Simulation summary

compound & symmetry & system & functional & remark & result & lab value \\
\hline
Bi2Te3 & R-3m & tetradymite structure & r²SCAN+rVV10 & on a k-mesh that may miss the band edges & theoretical band gap 0.68 eV & Bi2Te3 (tellurobismuthite, R-3m): band gap = 0.15 eV \\
cubic indium(III) arsenide & F$\bar{4}$3m & under (001)[110] shear, all other stress components relaxed & r2SCAN & on a k-mesh that may miss the band edges & theoretical band gap (at 38.5% shear strain) 0.00 eV & - \\
cubic boron arsenide & F$\bar{4}$3m & (111) equi-biaxial tensile straining with free Poisson relaxation perpendicular to the plane & r2SCAN & on a k-mesh that may miss the band edges & theoretical band gap (at 10% biaxial strain) 0.67 eV; theoretical band gap (at 12% biaxial strain) 0.44 eV; theoretical band gap (at 14% biaxial strain) 0.17 eV; theoretical band gap (at 16% biaxial strain) 0.00 eV; theoretical band gap (at 18% biaxial strain) 0.00 eV; theoretical band gap (at 20% biaxial strain) 0.00 eV & - \\
silicon & Fd$\bar{3}$m & ordered alloy with Te substituting for 1 of 16 Si atoms, charge-neutral Si$_{15}$Te cell with R3m symmetry, sheared on the (111) plane in the [11$\bar{2}$] direction, remaining stresses relaxed to zero & HSE06 on r²SCAN geometries & the structure may change to another form before the highest stress; the cell distorts with no load, and only one orientation of that was followed; a metastable form, as the cell has a lower one with no load; on a coarse k-mesh that may miss the band edges & band gap (from the highest filled to the lowest empty level, so zero if the guest adds carriers, at r2SCAN's highest stress) 0.00 eV & - \\
GaN & F-43m & in shear on (111) along [11-2], other stresses relaxed & r2SCAN & on a k-mesh that may miss the band edges & theoretical band gap (at 38.5% shear strain) 1.49 eV; theoretical band gap (at 42% shear strain) 1.44 eV; theoretical band gap (at 45.5% shear strain) 1.22 eV; theoretical band gap (at 49% shear strain) 0.91 eV; theoretical band gap (at 52.5% shear strain) 0.65 eV & - \\
ZrO2 & P21/c & baddeleyite structure, axes a < b < c, β = 99°, in tension along [001], other stresses relaxed & HSE06 on r²SCAN geometries & on a coarse k-mesh that may miss the band edges & band gap (at r2SCAN's highest stress) 5.56 eV & - \\
tetragonal silicon dioxide & P4$_{1}$2$_{1}$2 & tetragonal α-cristobalite, [100] shear on (010) planes, relaxed in all other stresses & r2SCAN & on a k-mesh that may miss the band edges; past the peak, where the crystal may have given way; past the first instability in r2SCAN & theoretical band gap (at 56.9% shear strain) 4.14 eV & - \\
cubic strontium fluoride & Fm$\bar{3}$m & fluorite structure, (001)[100] shear, other stress components relaxed & HSE06 on r²SCAN geometries & past the first instability in r2SCAN; on a coarse k-mesh that may miss the band edges & band gap (at r2SCAN's highest stress) 7.95 eV & - \\